compound & symmetry & functional & result \\
\hline
Y3Sc4Ni2 & P-62m & r²SCAN & mass density 4.45 g/cm3; cohesive energy 4.26 eV atom⁻¹; N(EF) 0.619 per eV per atom \\
F3TlZn & #221 & r²SCAN & mass density 7.75 g/cm3; energy above the lowest-energy combination of other phases -8 meV atom⁻¹; cohesive energy 3.59 eV atom⁻¹ \\